First-principles data

crystal & space group & theory & net moment [μB per atom] \\
\hline
ordered Tl3Hg0.125Zn0.875Cl5 & I-4m2 & HSEsol & 0.00 \\